Calculated properties

DFT-HSE06 gives CdHg3MgSe5 (space group Imm2) (at 3 GPa) (remark: doubtful) an extinction coefficient at 589 nm of 0.448.
HSE06+D3(BJ) predicts that monoclinic As4Se2S3 (space group C2/c) (remark: doubtful) has an extinction coefficient at 589 nm of 0.191.
DFT-r2SCAN predicts that tetragonal CaNi2As2 (calcium nickel arsenide) (space group P4/nmm) (remark: doubtful) has an extinction coefficient at 589 nm of 2.507.
DFT-PBEsol gives orthorhombic Ag2HgSnS2Se2 (space group Amm2) (remark: doubtful) an extinction coefficient at 589 nm of 0.971.
r2SCAN+rVV10 predicts that monoclinic GeAsS3 (space group C2/m) (using the SiAsS3 cell parameters) (remark: doubtful) has an extinction coefficient at 589 nm of 0.187.
DFT-r2SCAN predicts that tetragonal Sr2TcO4 (strontium technetium oxide) (space group I4/mmm) has an extinction coefficient at 589 nm of 0.097, a refractive index at 193 nm of 2.242 and an extinction coefficient at 193 nm of 0.728.
DFT-r2SCAN gives rhombohedral In2MoWN6 (indium molybdenum tungsten nitride) (space group R3) (remark: doubtful: two programs disagree under PBEsol) an extinction coefficient at 589 nm of 0.244.
DFT-PBEsol gives tetragonal Fe-Co-Ga compound FeCo2Ga3 (space group P4/mmm) (remark: doubtful) an extinction coefficient at 589 nm of 2.974 and a refractive index at 193 nm of 2.672.